[rVV10] monoclinic ScSbSeTe2 [C2/m], neutral Te monovacancy (next to 3 Sb), 30-atom simulation cell (remark: doubtful: it relaxed to a cell whose proportions differ from the given one's by over 8%): density of states within about 0.4 eV of the Fermi energy = 0.247 states/eV per atom
[DFT (r2SCAN)] tetragonal ZrCuSi2 [P4/nmm], (100) face, 5.5 Å thick film (remark: doubtful: it includes the strain energy of another functional's geometry): surface energy σ = 2.0 J/m2
[DFT (PBEsol)] trigonal InAl3N2P2 [P3m1], (11-20) face, 7.0 Å thick film: average distance from each atom to its closest neighbor = 2.023 Å, slab thickness d between the centres of the outermost atoms = 6.734 Å, closest atom–atom distance = 1.815 Å
[revTPSS] trigonal Al3P2Sb [P3m1], P-site Si (site 1 of 2), 1-in-18 replacement (remark: doubtful: it includes the strain energy of another functional's geometry): substitution energy E_sub = 1.4 eV
[hybrid DFT (HSE06)] monoclinic Ga2Al4AsSb5 [C2], neutral Sb-on-Al antisite (next to 4 Sb), 36-atom simulation cell (remark: doubtful: the run may have ended in a false, metastable or unconverged electronic or spin state): theoretical width of the largest electronic gap close to E_F = 0.361 eV, theoretical energy gap between occupied and unoccupied states = 0.000 eV, M_tot per cell = 0.000 μB, highest spin magnetic moment among all atomic sites = 0.055 μB
[hybrid DFT (HSE06)] Ir4PtAl5 [P4/mmm], (110) surface, 4.1 Å film: density of states within about 0.2 eV of the Fermi energy = 0.379 states/eV per atom
[DFT (PBEsol)] orthorhombic TaPt [Pmma]: density of states within about 0.2 eV of the Fermi energy = 0.775 states/eV per atom, Fermi velocity averaged over the Fermi surface = 4.100 10⁵ m/s
[DFT-LDA] monoclinic PbZrO3 [P21/c], O-site N (next to 3 Zr), 1-in-24 replacement: theoretical width of the largest electronic gap close to E_F = 2.160 eV, theoretical energy gap between occupied and unoccupied states = 0.385 eV
[SevenNet-0 (machine-learned potential)] PuGe3 [Pm-3m], (111) surface, 4.8 Å film (remark: not the ground state): surface energy σ = 0.6 J/m2
[hybrid DFT (HSE06)] cubic PbGa2O4 [Fd-3m]: theoretical band gap E_g = 3.1 eV
[HSE03] monoclinic NbRh [P21/m], (010) face, 6.8 Å thick film: theoretical band gap E_g = 0.0 eV; vs experiment: bulk NbRh (phase not stated): band gap = 0 eV (a metal, no gap)
[MS-PBEl] Sc2PtPd [Fm-3m], (110) surface, 9.2 Å film (remark: doubtful: it includes the strain energy of another functional's geometry): surface energy σ = 1.3 J/m2